Formula & Space group & System & Functional & κ$_{L}$ [W/(m K)] & Isotopically pure lattice thermal conductivity [W/(m K)] & Lattice thermal conductivity κ$_{L}$ for 100 nm grains [W/(m K)] & Thermal diffusivity of the lattice [mm²/s] & Heat capacity at constant volume (C$_{v}$) [MJ/(m³ K)] & Heat-capacity-weighted anharmonic linewidth-to-frequency ratio in percent \\
\hline
As$_{4}$BeSn$_{2}$Zn & I$\bar{4}$ & T/K = 600 & r2SCAN & 8.2 & 8.4 & 4.2 & 4.8 & 1.70 & 1.4 \\